## Na<sub>3</sub>B<sub>20</sub> (space group Cmmm, No. 65), neutral boron-site vacancy (V<sub>B</sub>) (site 2 of 6), boron-rich, 46 atoms/cell
DFT (r2SCAN) results
formation energy E<sub>f</sub>: 3.9 eV

## BaPbHf<sub>2</sub>O<sub>6</sub> (space group Amm2, No. 38), substitutional indium impurity at the lead site (In<sub>Pb</sub>), 1/4 substitution
DFT (PBEsol) results
remark: doubtful
theoretical largest gap near E<sub>F</sub>: 1.603 eV

## LN-type ZnTiO<sub>3</sub>, substitutional cadmium impurity at the zinc site (Cd<sub>Zn</sub>), 1/8 substitution
DFT (r2SCAN) results
lattice parameter along the a axis: 5.120 Å
c-axis lattice parameter: 13.76 Å
average distance from the impurity site to the 6 nearest atoms: 2.286 Å
atomic volume change ΔΩ/Ω<sub>0</sub>: 1.521 %

## MgAg<sub>2</sub>MnO<sub>4</sub> (space group P2/m, No. 10), neutral silver-site vacancy (V<sub>Ag</sub>) (site 1 of 2), simulation box of 32 atoms
PBEsol+DMFT results
largest local d moment surviving at long times in the paramagnet: 2.990 μ_B
maximum instantaneous local moment of a d shell: 3.187 μ_B

## Co<sub>2</sub>PdNi (space group P-6m2, No. 187), (11-20) slab, d<sub>slab</sub> = 3.8 Å
DFT (PBEsol) results
work function Φ: 4.7 eV

## BaPdPb<sub>3</sub> (space group Fmm2, No. 42)
r2SCAN+SOC results
near-Fermi-level density of states (DOS, window half-width ≈ 0.4 eV): 0.362 states/eV per atom

## Li<sub>2</sub>SeI<sub>6</sub> (space group R-3, No. 148)
HSE06+D3 results
mean atomic volume: 34 Å^3/atom

## Hf<sub>4</sub>NbCN<sub>4</sub> (space group R3m, No. 160), neutral hafnium-site vacancy (V<sub>Hf</sub>) (site 4 of 4), simulation box of 30 atoms
TM results
near-Fermi-level density of states (DOS, window half-width ≈ 0.4 eV): 0.273 states/eV per atom

## CoAg<sub>3</sub>Cu<sub>2</sub> (space group P3m1, No. 156), (11-20) slab, d<sub>slab</sub> = 4.1 Å
BEEF-vdW results
work function Φ: 4.5 eV

## BaLa<sub>2</sub>FeS<sub>5</sub> (space group I4/mcm, No. 140), substitutional antimony impurity at the iron site (Sb<sub>Fe</sub>), 1/4 substitution
r2SCAN+rVV10 results
total magnetization of the cell: 11 μ_B
largest local magnetic moment (spin contribution): 3.258 μ_B

## MgZrPdZn (space group F-43m, No. 216)
WC results
near-Fermi-level density of states (DOS, window half-width ≈ 0.2 eV): 0.510 states/eV per atom
mean Fermi speed: 3.880 10⁵ m/s

## TaMo<sub>4</sub>Se<sub>10</sub> (space group P1, No. 1), substitutional vanadium impurity at the molybdenum site (site 3 of 4), 1/8 substitution
rVV10 results
substitution energy: -0.1 eV

## Cu<sub>2</sub>SiSe<sub>4</sub> (space group I-42m, No. 121)
hybrid DFT (HSE06) results
theoretical bandgap energy: 0.0 eV

## UFeSi (space group Pnma, No. 62), (010) slab, d<sub>slab</sub> = 7.7 Å
DFT (r2SCAN) results
nearest-neighbor distance averaged over all atoms: 2.207 Å
separation of the film's two opposite outermost atomic planes: 6.498 Å
smallest interatomic separation: 2.146 Å

## Mn<sub>3</sub>Ge (space group P6<sub>3</sub>/mmc, No. 194), (10-11) slab, d<sub>slab</sub> = 12.0 Å
HISS results
theoretical bandgap energy: 0.0 eV
expt.: bulk Mn3Ge (phase not stated): band gap 0 eV (a metal, no gap)

## BaAg<sub>2</sub>BiAs (space group P4/nmm, No. 129)
r2SCAN+rVV10 results
near-Fermi-level density of states (DOS, window half-width ≈ 0.4 eV): 0.251 states/eV per atom